Calculated properties

F diffusion along the coincidence interface of Cu(111) with Ru(0001), matched at 13:12 surface cells, rotated by 16.1°, Ru strained by -2.7% and -2.7% by r²SCAN (remark: this method missed its lab check; an idealized interface) → E(substitutional F) − E(most stable F state there) 0.00 eV, relative stability of the F_Cu–V_Cu pair (energy above the most stable F state there) 0.48 eV, energy of the F interstitial relative to the lowest-energy F configuration there 0.79 eV
baddeleyite-type hafnium oxide, complex formed by a substitutional fluorine impurity at the oxygen site and a substitutional yttrium impurity at the hafnium site, charge +1, spin 1/2, on the O site with 3 Hf at a mean 2.08 Å, about C1 symmetry, nucleus: O with 3 Hf at 2.04 to 2.16 Å, 2.83 Å from the atom with the most spin by DD-PBE0 on HSE06 geometries → Fermi contact hyperfine coupling a_iso of ¹⁷O -6.07 MHz, ¹⁷O dipolar hyperfine coupling T (A∥ = a_iso + 2T) -7.03 MHz, integrated spin magnetization in the atom's Voronoi volume 0.040 electrons
the gas-phase ion-pair formation e⁻ + Se(NMe2) → Se⁻ + NMe2⁺ (rearranged) + e⁻ by CCSD(T)//ωB97X-D3(BJ) (remark: not checked against measurements) → thermochemical onset at 0 K 6.23 eV
hafnium silicate [I4_1/amd, tetragonal], complex formed by a substitutional boron impurity at the silicon site and antisite silicon on the hafnium sublattice, charge -2, spin 1/2, about Cs symmetry, nucleus: O with 1 B at 1.54 Å, 1 Si at 1.75 Å and 1 Hf at 2.20 Å, 1.75 Å from the atom with the most spin, mean of 2 alike by PBEsol on HSE06 geometries → Fermi contact hyperfine coupling a_iso of ¹⁷O -13.7 MHz, ¹⁷O dipolar hyperfine coupling T (A∥ = a_iso + 2T) -5.53 MHz, ¹⁷O CQ 4.44 MHz, integrated spin magnetization in the atom's Voronoi volume 0.031 electrons